Calculated properties

clean Si(100)-p(2×2) with buckled dimers, band of the antisymmetric C-H stretch of CH3 bonded to Si (6 modes per cell) at the reacting site after the step SiMe3Cl → SiMe3* + Cl*, 1.2 nm² cell | DFT (PBEsol) (remark: not checked against measurements; the product may have lower forms) | infrared intensity (per cell, field normal to the surface) 6.2 km/mol
(101)-oriented alpha-cristobalite SiO₂ with 4.9 Q3 Si-OH surface sites per nm², band of the C-N stretch of N bonded to C and Mo (mixed with the skeletal bend at C bonded to three C and N; Mo-N stretch of N bonded to C and Mo; one mode per cell) at the reacting site after the step O-H* + Mo(NtBu)2(NMe2)2 → O-Mo(NtBu)2(NMe2)* + HNMe2, 1.6 nm² cell | DFT (PBEsol) (remark: not checked against measurements; the product may have lower forms) | infrared intensity (per cell, field normal to the surface) 19 km/mol